Calculations on gaseous InH(NMe2)2 (name: bis(dimethylamido)hydridoindium) with B2GP-PLYP-D3(BJ)//ωB97X-D3(BJ) (remark: not checked against measurements) yield a vertical IP of 7.55 eV, an IE_ad of 7.11 eV, an EA_ad of 0.52 eV and an anion vertical electron detachment energy (VEDE) of 1.52 eV.

With r²SCAN-D4//ωB97X-D3(BJ), we obtain for gaseous P(OMe)2 (name: dimethoxophosphorus) (remark: not checked against measurements) a vertical IP of 7.67 eV, an IE_ad of 6.56 eV, an E(neutral) − E(anion) with both at the neutral equilibrium geometry of 0.20 eV, an EA_ad of 0.47 eV and an anion vertical electron detachment energy (VEDE) of 0.67 eV.

With PBE0-D3(BJ)//ωB97X-D3(BJ), we obtain for gaseous HfF2 (name: hafnium difluoride) (remark: not checked against measurements; the spin-orbit correction may lower a closed shell slightly too much) a vertical IP of 7.84 eV, an IE_ad of 7.52 eV, an E(neutral) − E(anion) with both at the neutral equilibrium geometry of 0.87 eV and an EA_ad of 0.91 eV.

With CCSD(T)//ωB97X-D3(BJ), we obtain for gaseous Hmmp (name: 1-methoxy-2-methyl-2-propanol) a vertical IP of 10.19 eV and an IE_ad of 8.93 eV.

With ωB97M-V//ωB97X-D3(BJ), we obtain for gaseous MoHCl2 (name: dichlorohydridomolybdenum) (remark: not checked against measurements) a vertical IP of 9.07 eV, an IE_ad of 8.84 eV, an E(neutral) − E(anion) with both at the neutral equilibrium geometry of 1.78 eV, an EA_ad of 2.46 eV and an anion vertical electron detachment energy (VEDE) of 2.89 eV.

Calculations on gaseous GaCl3(SMe2) (name: trichloro(dimethyl sulfide)gallium) with r²SCAN-D4//ωB97X-D3(BJ) (remark: not checked against measurements) yield a vertical IP of 9.86 eV, an adiabatic ionization energy (cation is a weakly bound complex of fragments) of 9.14 eV, an adiabatic EA (anion relaxes to weakly associated fragments) of 1.14 eV and an anion VDE (anion is a weakly bound complex of fragments) of 3.49 eV.

With PBE0-D3(BJ)//ωB97X-D3(BJ), we obtain for gaseous AlH(NiPr2) (name: (diisopropylamido)hydridoaluminium) (remark: not checked against measurements) a vertical IP of 7.22 eV, an IE_ad of 5.88 eV, an E(neutral) − E(anion) with both at the neutral equilibrium geometry of 0.54 eV, an EA_ad of 1.03 eV and an anion vertical electron detachment energy (VEDE) of 1.31 eV.

Calculations on gaseous SrBr (name: strontium monobromide) with B2GP-PLYP-D3(BJ)//ωB97X-D3(BJ) (remark: not checked against measurements) yield a vertical IP of 5.65 eV, an IE_ad of 5.62 eV, an E(neutral) − E(anion) with both at the neutral equilibrium geometry of 1.10 eV, an EA_ad of 1.17 eV and an anion vertical electron detachment energy (VEDE) of 1.17 eV.

With r²SCAN-D4//ωB97X-D3(BJ), we obtain for gaseous SiH2(SMe2) (name: (dimethyl sulfide)dihydridosilicon) (remark: not checked against measurements) a vertical IP of 7.43 eV, an IE_ad of 6.80 eV, an adiabatic EA (anion relaxes to weakly associated fragments) of 0.32 eV and an anion VDE (anion is a weakly bound complex of fragments) of 1.67 eV.

With B2GP-PLYP-D3(BJ)//ωB97X-D3(BJ), we obtain for gaseous IrClBr2 (name: dibromochloroiridium) (remark: not checked against measurements) a vertical IP of 9.16 eV and an E(neutral) − E(anion) with both at the neutral equilibrium geometry of 3.13 eV.

With PBE0-D3(BJ)//ωB97X-D3(BJ), we obtain for gaseous GaH(OtBu) (name: (tert-butoxo)hydridogallium) (remark: not checked against measurements) a vertical IP of 7.73 eV, an IE_ad of 6.71 eV, an E(neutral) − E(anion) with both at the neutral equilibrium geometry of 0.93 eV, an EA_ad of 1.44 eV and an anion vertical electron detachment energy (VEDE) of 1.91 eV.

With B2GP-PLYP-D3(BJ)//ωB97X-D3(BJ), we obtain for gaseous CClI (name: chloroiodomethylene) a vertical IP of 9.14 eV and an IE_ad of 8.43 eV.

With B2GP-PLYP-D3(BJ)//ωB97X-D3(BJ), we obtain for gaseous SnCl(NH2)3 (name: triamidochlorotin) (remark: not checked against measurements) a vertical IP of 9.96 eV, an IE_ad of 8.83 eV, an EA_ad of 0.80 eV and an anion vertical electron detachment energy (VEDE) of 2.29 eV.

Calculations on gaseous OsF (name: osmium monofluoride) with CCSD(T)//ωB97X-D3(BJ) (remark: not checked against measurements; includes a large, rough spin-orbit shift) yield a vertical IP of 8.91 eV, an IE_ad of 8.90 eV, an E(neutral) − E(anion) with both at the neutral equilibrium geometry of 1.53 eV and an EA_ad of 1.79 eV.

With PBE0-D3(BJ)//ωB97X-D3(BJ), we obtain for gaseous AlBr3(NHMe2) (name: tribromo(dimethylamine)aluminium) (remark: not checked against measurements) a vertical IP of 9.48 eV, an IE_ad of 9.14 eV, an EA_ad of 0.19 eV and an anion vertical electron detachment energy (VEDE) of 1.87 eV.

Calculations on gaseous BF(NH2)2 (name: diaminofluoroborane) with B2GP-PLYP-D3(BJ)//ωB97X-D3(BJ) yield a vertical IP of 9.77 eV.